DFT results

When Bi2O5 (space group Cmmm) is calculated with MACE-MPA-0 (machine-learned potential), the isotropic shear modulus μ (Hill approximation) is 20.38 GPa, the Young's modulus E in the Hill approximation is 56.17 GPa, the isotropic Poisson ratio (VRH) is 0.378, the aggregate compressional wave velocity VP is 3.972 km/s, the transverse acoustic velocity vT in polycrystalline form is 1.758 km/s and the Debye temperature (elastic) is 225.8 K.